Computed values

compound & space group & theory & remark & result & lab value \\
\hline
ThV2O6 (thorium vanadium oxide) & P4/mmm, tetragonal & r2SCAN & the magnetic order is undecided & magnetic moment 0.22 μB per atom & - \\
cinnabar (HgS) & - & HSE06+D3 & - & calculated band gap 2.15 eV & band gap 2.0 eV (hexagonal, 300 K) \\
Co2O(SO4) & I41/amd, tetragonal & r²SCAN+rVV10 & - & calculated smallest direct gap 1.03 eV & - \\
Cs2Nb3Tc3S6 (cesium niobium technetium sulfide) & P-6, hexagonal & r²SCAN+rVV10 & - & ΔE_f -1.07 eV/atom & - \\